hexagonal RuZr$_6$Ge$_2$ (space group P$\bar{6}$2m, no. 189) by DFT (r2SCAN) => magnitude of e²qQ/h at the Ge site 24.7 MHz, Ge NQR frequency ν$_{NQR}$ (highest line) 4.12 MHz
tetragonal Ni$_4$MgSi$_6$ (space group I$\bar{4}$2m, no. 121) by DFT (r2SCAN) => magnitude of e²qQ/h at the Ni site 8.32 MHz, Ni NQR frequency ν$_{NQR}$ (highest line) 4.38 MHz
orthorhombic Mn$_2$ZrBC (space group Cmcm, no. 63) by DFT (r2SCAN) => magnitude of e²qQ/h at the Mn site 26.8 MHz, Mn NQR frequency ν$_{NQR}$ (highest line) 7.47 MHz, principal component of the electric field gradient at the boron site 0.78 ×10²¹ V/m², B-site field-gradient asymmetry parameter 0.46, magnitude of e²qQ/h at the B site 0.766 MHz, B NQR frequency ν$_{NQR}$ (highest line) 0.396 MHz
CaBiRhO6 (space group P-31c) by DFT (r2SCAN) => magnitude of e²qQ/h at the Bi site 192 MHz, Bi NQR frequency ν$_{NQR}$ (highest line) 32.0 MHz, principal component of the electric field gradient at the oxygen site -8.28 ×10²¹ V/m², O-site field-gradient asymmetry parameter 0.77, magnitude of e²qQ/h at the O site 5.12 MHz, O NQR frequency ν$_{NQR}$ (highest line) 1.41 MHz
hexagonal NiHf$_6$Ge$_2$ (space group P$\bar{6}$2m, no. 189) by DFT (r2SCAN) => magnitude of e²qQ/h at the Ge site 20.8 MHz, Ge NQR frequency ν$_{NQR}$ (highest line) 3.46 MHz
orthorhombic Ca$_2$CsBr$_5$ (space group Immm, no. 71) by r2SCAN+rVV10 => magnitude of e²qQ/h at the Ca site 0.509 MHz, Ca NQR frequency ν$_{NQR}$ (highest line) 0.108 MHz
monoclinic Al$_2$GaSr$_8$ (space group C2/m, no. 12) by DFT (r2SCAN) => magnitude of e²qQ/h at the Al site 5.10 MHz, Al NQR frequency ν$_{NQR}$ (highest line) 1.41 MHz
monoclinic Al$_2$La$_8$Ge (space group C2/m, no. 12) by DFT (r2SCAN) => magnitude of e²qQ/h at the Ge site 16.6 MHz, Ge NQR frequency ν$_{NQR}$ (highest line) 2.75 MHz
KAlP (space group C2/m) by DFT (r2SCAN) => magnitude of e²qQ/h at the Al site 4.93 MHz, Al NQR frequency ν$_{NQR}$ (highest line) 1.40 MHz, principal component of the electric field gradient at the phosphorus site -1.78 ×10²¹ V/m², P-site field-gradient asymmetry parameter 0.05
monoclinic CuN$_2$H$_6$Br (space group C2/c, no. 15) by r2SCAN+rVV10 => magnitude of e²qQ/h at the N site 2.14 MHz, N NQR frequency ν$_{NQR}$ (highest line) 1.67 MHz, principal component of the electric field gradient at the bromine site 3.71 ×10²¹ V/m², Br-site field-gradient asymmetry parameter 0.94, magnitude of e²qQ/h at the Br site 27.7 MHz, Br NQR frequency ν$_{NQR}$ (highest line) 15.7 MHz
hexagonal Ni$_9$Sc$_2$La (space group P6$_3$/mmc, no. 194) by DFT (r2SCAN) => magnitude of e²qQ/h at the Sc site 4.00 MHz, Sc NQR frequency ν$_{NQR}$ (highest line) 0.856 MHz
monoclinic MgBaSiS$_4$ (space group P2$_1$/m, no. 11) by DFT (r2SCAN) => magnitude of e²qQ/h at the Mg site 5.99 MHz, Mg NQR frequency ν$_{NQR}$ (highest line) 1.66 MHz, principal component of the electric field gradient at the silicon site -1.55 ×10²¹ V/m², Si-site field-gradient asymmetry parameter 0.82
monoclinic Cs₂TaI₄Br₂ (space group C2/m, #12) by r2SCAN+rVV10 => magnitude of e²qQ/h at the Ta site 731 MHz, Ta NQR frequency ν$_{NQR}$ (highest line) 157 MHz, principal component of the electric field gradient at the bromine site 14.8 ×10²¹ V/m², Br-site field-gradient asymmetry parameter 0.01, magnitude of e²qQ/h at the Br site 111 MHz, Br NQR frequency ν$_{NQR}$ (highest line) 55.4 MHz
monoclinic Ag$_3$SbCl$_2$F$_6$ (space group C2/m, no. 12) by DFT (r2SCAN) => magnitude of e²qQ/h at the Cl site 15.2 MHz, Cl NQR frequency ν$_{NQR}$ (highest line) 8.77 MHz
hexagonal Ni$_3$Ti$_3$GeSi$_2$ (space group P$\bar{6}$2m, no. 189) by DFT (r2SCAN) => magnitude of e²qQ/h at the Ni site 4.24 MHz, Ni NQR frequency ν$_{NQR}$ (highest line) 2.35 MHz, principal component of the electric field gradient at the germanium site -4.35 ×10²¹ V/m², Ge-site field-gradient asymmetry parameter 0.00, magnitude of e²qQ/h at the Ge site 20.6 MHz, Ge NQR frequency ν$_{NQR}$ (highest line) 3.44 MHz
C13H6Br2ClN2O3Re (space group P-1) by r2SCAN+rVV10 => magnitude of e²qQ/h at the Cl site 25.9 MHz, Cl NQR frequency ν$_{NQR}$ (highest line) 13.0 MHz
tetragonal AlCuGeSe$_4$ (space group I$\bar{4}$, no. 82) by DFT (r2SCAN) => magnitude of e²qQ/h at the Al site 0.442 MHz, Al NQR frequency ν$_{NQR}$ (highest line) 0.132 MHz, principal component of the electric field gradient at the germanium site -0.31 ×10²¹ V/m², Ge-site field-gradient asymmetry parameter 0.00, magnitude of e²qQ/h at the Ge site 1.47 MHz, Ge NQR frequency ν$_{NQR}$ (highest line) 0.244 MHz
orthorhombic AlBO$_3$ (space group Pnma, no. 62) by DFT (r2SCAN) => magnitude of e²qQ/h at the B site 3.05 MHz, B NQR frequency ν$_{NQR}$ (highest line) 1.53 MHz
tetragonal Ga$_3$Pt$_4$Ca$_2$Sb (space group P$\bar{4}$m2, no. 115) by DFT (r2SCAN) => magnitude of e²qQ/h at the Sb site 145 MHz, Sb NQR frequency ν$_{NQR}$ (highest line) 43.5 MHz
Mo2GeB (space group P63/mmc) by DFT (r2SCAN) => magnitude of e²qQ/h at the Ge site 48.4 MHz, Ge NQR frequency ν$_{NQR}$ (highest line) 8.07 MHz, principal component of the electric field gradient at the boron site 0.00 ×10²¹ V/m²
Eu2BiVO6 (space group Cmc21) by DFT (r2SCAN) => magnitude of e²qQ/h at the Bi site 276 MHz, Bi NQR frequency ν$_{NQR}$ (highest line) 45.7 MHz, principal component of the electric field gradient at the vanadium site -3.47 ×10²¹ V/m², V-site field-gradient asymmetry parameter 0.74, magnitude of e²qQ/h at the V site 4.36 MHz, V NQR frequency ν$_{NQR}$ (highest line) 0.880 MHz
C10H10AuClN2S2 (space group C2/c) by r2SCAN+rVV10 => magnitude of e²qQ/h at the S site 28.6 MHz, S NQR frequency ν$_{NQR}$ (highest line) 14.5 MHz, principal component of the electric field gradient at the chlorine site 2.30 ×10²¹ V/m², Cl-site field-gradient asymmetry parameter 0.81, magnitude of e²qQ/h at the Cl site 4.54 MHz, Cl NQR frequency ν$_{NQR}$ (highest line) 2.51 MHz
tetragonal NiLa$_2$O$_4$ (space group P4$_2$/ncm, no. 138) by r2SCAN+U => magnitude of e²qQ/h at the Ni site 39.5 MHz, Ni NQR frequency ν$_{NQR}$ (highest line) 19.8 MHz
Ti3NiO (space group Cmcm) by DFT (r2SCAN) => magnitude of e²qQ/h at the O site 0.610 MHz, O NQR frequency ν$_{NQR}$ (highest line) 0.169 MHz
cubic TiCrLaBaO$_6$ (space group F$\bar{4}$3m, no. 216) by r2SCAN+U => magnitude of e²qQ/h at the O site 2.53 MHz, O NQR frequency ν$_{NQR}$ (highest line) 0.714 MHz
triclinic IrCuCaO$_5$ (space group P$\bar{1}$, no. 2) by r2SCAN+U => magnitude of e²qQ/h at the Cu site 77.6 MHz, Cu NQR frequency ν$_{NQR}$ (highest line) 39.2 MHz
rhombohedral Ga$_2$Au$_4$CuCa (space group R$\bar{3}$m, no. 166) by DFT (r2SCAN) => magnitude of e²qQ/h at the Cu site 3.85 MHz, Cu NQR frequency ν$_{NQR}$ (highest line) 1.92 MHz, principal component of the electric field gradient at the gallium site 5.35 ×10²¹ V/m², Ga-site field-gradient asymmetry parameter 0.00, magnitude of e²qQ/h at the Ga site 22.1 MHz, Ga NQR frequency ν$_{NQR}$ (highest line) 11.1 MHz
RbAuS (space group Cmcm) by r2SCAN+rVV10 => magnitude of e²qQ/h at the S site 20.3 MHz, S NQR frequency ν$_{NQR}$ (highest line) 10.2 MHz
cubic Ru$_6$Sr$_4$O$_{18}$Cl (space group I23, no. 197) by DFT (r2SCAN) => magnitude of e²qQ/h at the Ru site 44.6 MHz, Ru NQR frequency ν$_{NQR}$ (highest line) 12.4 MHz, principal component of the electric field gradient at the chlorine site 0.08 ×10²¹ V/m², Cl-site field-gradient asymmetry parameter 0.00, magnitude of e²qQ/h at the Cl site 0.153 MHz, Cl NQR frequency ν$_{NQR}$ (highest line) 0.076 MHz
rhombohedral CdThAsN (space group R$\bar{3}$m, no. 166) by DFT (r2SCAN) => magnitude of e²qQ/h at the N site 0.781 MHz, N NQR frequency ν$_{NQR}$ (highest line) 0.586 MHz
monoclinic Nb$_4$TaHf (space group C2/m, no. 12) by DFT (r2SCAN) => magnitude of e²qQ/h at the Ta site 270 MHz, Ta NQR frequency ν$_{NQR}$ (highest line) 54.5 MHz
tetragonal ordered Hf$_{0.5}$Zr$_{0.5}$Pt$_3$ (space group P4/mmm, no. 123) by DFT (r2SCAN) => magnitude of e²qQ/h at the Zr site 1.19 MHz, Zr NQR frequency ν$_{NQR}$ (highest line) 0.357 MHz